Computed values

Task: estimate the r2SCAN (VASP) result for In-site Sc at the (111) ISF in indium(III) phosphide [F-43m] (charge 0).
Answer: relaxation volume at a bulk-like site far from the fault plane 0.0 Å3

Q: What does rev-vdW-DF2 give for C atom adsorbed on Rh(111) at an I precoverage of 3.0 nm⁻² (1.01 nm² cell)?
A: The adsorbate net charge from Bader charge analysis is -0.41 e, the adsorption-induced work function shift Δφ is 0.06 eV and the highest harmonic vibrational frequency of the adsorbate is 559 cm-1.

Q: What does RPBE//rev-vdW-DF2 give for the reaction H2O* + Cl* → HCl* + OH* on Al-terminated Al3Ti(110) (remark: not checked against measurements)?
A: The energy change of the surface reaction, each species adsorbed on its own is 0.39 eV.

Q: What does PBE0-D3(BJ)/SMD//B3LYP-D4 with 12 explicit outer waters give for the aqueous complexation of the [Co(C<sub>2</sub>H<sub>4</sub>NO<sub>2</sub>)(H<sub>2</sub>O)<sub>4</sub>]⁺ cation by the C<sub>2</sub>H<sub>4</sub>NO<sub>2</sub>⁻ anion to produce [Co(C<sub>2</sub>H<sub>4</sub>NO<sub>2</sub>)<sub>2</sub>(H<sub>2</sub>O)<sub>2</sub>] + 2 H<sub>2</sub>O (ligand, in any protonation state: glycinate) (remark: the same calculation in ωB97M-V/SMD missed its lab check; the method's mean absolute error on like measurements is 2.2 log units)?
A: The lg K for complex formation at 25 °C is 6.0.